| Compound | Space group | Case | Method | Result |
|---|---|---|---|---|
| WRuCo2 | P4/mmm | neutral interstitial boron atom, 32 atoms/cell | PBEsol | electronic density of states near the Fermi level (within about 0.4 eV) 0.787 states/eV per atom; spin polarisation near the Fermi level 0.53 %; total spin moment m_s of the cell 2.144 μ_B; largest on-site spin moment 0.266 μ_B |
| FeSi4As3P | P1 | - | SevenNet-l3i5 (machine-learned potential) | average volume per atom 17.7 Å³/atom |
| Ba3Zn4Si4 | Immm | neutral zinc self-interstitial, vs. pure elements, 33 atoms/cell | r2SCAN+D3(BJ) | defect formation enthalpy ΔH_f 1.27 eV |
| (101)-oriented BaMg2Bi2 surface | I4/mmm | film thickness 4.4 Å | HSE06 | calculated electronic band gap 1.13 eV |
| (010)-oriented Nb2TiC3 surface | C2/m | film thickness 14.0 Å | PBEsol | electronic density of states near the Fermi level (within about 0.2 eV) 0.363 states/eV per atom |
| (11-20)-oriented LaZrSbO6 surface | P312 | film thickness 8.1 Å | r2SCAN | calculated lowest direct band-gap energy E_dir 3.145 eV |
| Sc4Cu2GaAl | R-3m | zinc incorporated on the aluminum sublattice, 1/4 substitution | r2SCAN | lattice constant a 4.670 Å; c-axis lattice parameter 23.00 Å; mean distance between the dopant and its 14 nearest neighbours 3.027 Å; relative change in volume per atom -0.459 % |
| Zr3Pt4Si4 | C2/m | aluminum incorporated on the silicon sublattice (next to 6 Pt and 3 Zr), 1/12 substitution | HSE06 | electronic density of states near the Fermi level (within about 0.4 eV) 0.243 states/eV per atom |
| Mg2YIn3 | Cmmm | (100) surface, 9.0 Å film | r2SCAN | electronic density of states near the Fermi level (within about 0.2 eV) 0.575 states/eV per atom |
| Zr3Se4 | P-1 | - | r2SCAN | lattice constant a 3.692 Å; unit-cell parameter b 6.736 Å; c-axis lattice parameter 7.450 Å; density 6.125 g/cm3; average nearest-neighbor distance 2.706 Å; mean interatomic distance between zirconium and its 6 nearest neighbouring atoms 2.756 Å |
| Mn5B3 | Fmmm | - | r2SCAN+rVV10 | electronic density of states near the Fermi level (within about 0.4 eV) 0.436 states/eV per atom; spin polarisation near the Fermi level 36.34 %; largest on-site spin moment 2.268 μ_B |
| Nb4WSe10 | Cm | neutral Se vacancy (site 6 of 10), 45-atom cell, from the pure elements | r2SCAN+rVV10 | defect formation enthalpy ΔH_f 2.49 eV |